With PBEsol, we obtain for the Ac3Ni4Rh2B6C3 (116) surface (I4/mmm) (spin-unpolarized) a surface energy of 1.35 J/m².

With r2SCAN, we obtain for the Zr2AuN (10-11) surface (P63/mmc) a surface energy of 1.55 J/m².